First-principles data

Heusler InCu₂Sc was studied in DFT (r2SCAN), where its resistivity at 300 K of a square wire 8 nm wide in r2SCAN, with any correction for spin-orbit coupling equals 25.4 μΩ cm, its Drude lifetime of the electrons at 300 K in r2SCAN, with any correction for spin-orbit coupling equals 13.9 fs, its phonon-limited resistivity at 77 K by Ziman's formula equals 2.50 μΩ cm, its plasma energy in r2SCAN, with any correction for spin-orbit coupling equals 4.98 eV, its rise of the phonon-limited resistivity with temperature at 300 K in r2SCAN, with any correction for spin-orbit coupling equals 0.356 % per K and its ratio of the highest to the lowest resistivity by direction in r2SCAN, with any correction for spin-orbit coupling equals 1.00.
Within DFT (r2SCAN), Ti₃Tm₅N₈ in #166 is found to have a resistivity at 300 K of a square wire 8 nm wide in r2SCAN, with any correction for spin-orbit coupling of 46.2 μΩ cm, a Drude lifetime of the electrons at 300 K in r2SCAN, with any correction for spin-orbit coupling of 7.3 fs, a phonon-limited resistivity at 77 K by Ziman's formula in r2SCAN, with any correction for spin-orbit coupling of 2.82 μΩ cm, a plasma energy in r2SCAN, with any correction for spin-orbit coupling of 4.88 eV, a rise of the phonon-limited resistivity with temperature at 300 K of 0.429 % per K and a ratio of the highest to the lowest resistivity by direction in r2SCAN, with any correction for spin-orbit coupling of 1.09.
delta′-dititanium nitride was studied in DFT (r2SCAN), where its resistivity at 300 K of a square wire 8 nm wide in r2SCAN, with any correction for spin-orbit coupling equals 50.6 μΩ cm, its Drude lifetime of the electrons at 300 K in r2SCAN, with any correction for spin-orbit coupling equals 13.4 fs, its phonon-limited resistivity at 77 K by Ziman's formula in r2SCAN, with any correction for spin-orbit coupling equals 3.97 μΩ cm, its plasma energy in r2SCAN, with any correction for spin-orbit coupling equals 3.09 eV, its rise of the phonon-limited resistivity with temperature at 300 K equals 0.418 % per K and its ratio of the highest to the lowest resistivity by direction in r2SCAN, with any correction for spin-orbit coupling equals 1.30.
Within DFT (r2SCAN), Ti₃Y₅N₈ in #166 is found to have a resistivity at 300 K of a square wire 8 nm wide in r2SCAN, with any correction for spin-orbit coupling of 57.2 μΩ cm, a Drude lifetime of the electrons at 300 K in r2SCAN, with any correction for spin-orbit coupling of 5.2 fs, a phonon-limited resistivity at 77 K by Ziman's formula in r2SCAN, with any correction for spin-orbit coupling of 5.68 μΩ cm, a plasma energy in r2SCAN, with any correction for spin-orbit coupling of 4.77 eV, a rise of the phonon-limited resistivity with temperature at 300 K of 0.401 % per K and a ratio of the highest to the lowest resistivity by direction in r2SCAN, with any correction for spin-orbit coupling of 1.15.